[transition-state theory on r2SCAN+rVV10] amorphous phase of Zn₂SiO₄, reaction Zn-O + HF → Zn-F + H-O of one molecule with one Zn-O bond, at one 2.05 Å bond picked as typical, with the attacked Zn bonded to 4 O, and the leaving O to 1 Si and 2 Zn at angles of 104° and 116° to the bond (remark: not checked against measurements; a learned potential made the glass; other bonds change too; may be several orders of magnitude too high; the search is unsure in glasses with a metal; rough, as the saddle's unstable mode wasn't resolved; no tunnelling or back reaction): log₁₀ of the elementary-step rate constant in s⁻¹ once the molecule has reached the bond, at 25 °C = -6.2, reaction rate per bond at 25 °C in equilibrium with a gas reservoir at 1 bar (log10 of the value in s⁻¹) = -8.5
[BEEF-vdW + harmonic transition-state theory on rescaled rev-vdW-DF2 geometries and vibrations] H migration toward the Al/Ru-terminated (110) face of RuAl from just beneath it, the most weakly bound atom of an adsorbed layer of 10.5 H atoms/nm² (8 per cell), with the others left on the surface, from its most stable site 2.15 to 4.3 Å deep to that up to 2.15 Å deep, no tunneling (remark: not checked against measurements): decimal logarithm of the rate constant k in reciprocal seconds at 200 °C = 11.7, decimal logarithm of the rate constant k in reciprocal seconds at 300 °C = 11.9, decimal logarithm of the rate constant k in reciprocal seconds at 400 °C = 12.2
[transition-state theory on r2SCAN+rVV10] a-Si:H with 10 at.% H (H₁₂Si₁₀₈ model), reaction Si-H + CH3OH → Si-OCH3 + H2 of one molecule with one Si-H bond, at one 1.5 Å bond picked for a low transition state, with the attacked Si bonded to H at 1.50, Si at 2.35, Si at 2.45 and Si at 2.49 Å, and the leaving H to 1 Si (remark: not checked against measurements; a learned potential made the glass; other bonds change too; may be several orders of magnitude too high; no tunnelling or back reaction): log₁₀ of the elementary-step rate constant in s⁻¹ once the molecule has reached the bond, at 25 °C = -15.7
[RPBE + harmonic transition-state theory on rescaled rev-vdW-DF2 geometries and vibrations] outward H diffusion at the Si-terminated h-MoSi₂(10-11) surface, the most weakly bound atom of an adsorbed layer of 9.8 H atoms/nm² (7 per cell), with the others left on the surface, from its most stable site 2.15 to 4.3 Å deep to that up to 2.15 Å deep, no tunneling (remark: not checked against measurements): decimal logarithm of the rate constant k in reciprocal seconds at 200 °C = 9.0, decimal logarithm of the rate constant k in reciprocal seconds at 300 °C = 9.7, decimal logarithm of the rate constant k in reciprocal seconds at 400 °C = 10.3
[rev-vdW-DF2 + harmonic transition-state theory] B diffusion into the Al-terminated Al₃Ti(110) surface, 1.4 B atoms/nm², from its most stable site up to 2.15 Å deep to that 2.15 to 5 Å deep (remark: not checked against measurements): decimal logarithm of the rate constant k in reciprocal seconds at 200 °C = -1.6, decimal logarithm of the rate constant k in reciprocal seconds at 300 °C = 1.0, decimal logarithm of the rate constant k in reciprocal seconds at 400 °C = 2.8
[r2SCAN+rVV10 + harmonic transition-state theory on rescaled rev-vdW-DF2 geometries and vibrations] inward diffusion of F at the W(110) surface, the most weakly bound atom of an adsorbed layer of 10.5 F atoms/nm² (6 per cell), with the others left on the surface, from its most stable site on the surface to that up to 2.15 Å deep (remark: not checked against measurements; the saddle leads to a state with another adatom moved): decimal logarithm of the rate constant k in reciprocal seconds at 200 °C = -45.0, decimal logarithm of the rate constant k in reciprocal seconds at 300 °C = -35.0, decimal logarithm of the rate constant k in reciprocal seconds at 400 °C = -28.0
[BEEF-vdW + harmonic transition-state theory on rescaled rev-vdW-DF2 geometries and vibrations] inward migration of fluorine at the Ni/Si-terminated (111) surface of NiSi, axes b < a < c, the most weakly bound atom of an adsorbed layer of 5.2 F atoms/nm² (4 per cell), with the others left on the surface, from its most stable site up to 2.15 Å deep to that 2.15 to 4.3 Å deep (remark: not checked against measurements; metastable, as a structure with another adatom moved lies lower): decimal logarithm of the rate constant k in reciprocal seconds at 200 °C = 7.6, decimal logarithm of the rate constant k in reciprocal seconds at 300 °C = 8.5, decimal logarithm of the rate constant k in reciprocal seconds at 400 °C = 9.1
[transition-state theory on r2SCAN+rVV10] Si₄₀O₄₀N₁₈C₁₀H₁₄ model of amorphous SiOCN with 11 at.% hydrogen, reaction Si-N + HBr → Si-Br + H-N of one molecule with one Si-N bond, at one 1.75 Å bond picked for a low transition state and for a low product, with the attacked Si bonded to 2 O and 2 N, and the leaving N to 3 Si at angles of 125° and 126° to the bond (remark: not checked against measurements; the glass is a bond-switching model; may be several orders of magnitude too high; the highest of 2 saddles; rough, as the saddle's unstable mode wasn't resolved; no tunnelling or back reaction): log₁₀ of the elementary-step rate constant in s⁻¹ once the molecule has reached the bond, at 25 °C = -5.0, reaction rate per bond at 25 °C in equilibrium with a gas reservoir at 1 bar (log10 of the value in s⁻¹) = -5.0